Simulation summary

LaZnPS in R-3m, No. 166 was studied in r²SCAN+D3(BJ), where its calculated largest gap near EF equals 0.507 eV and its calculated gap between the highest occupied and lowest unoccupied levels equals 0.507 eV.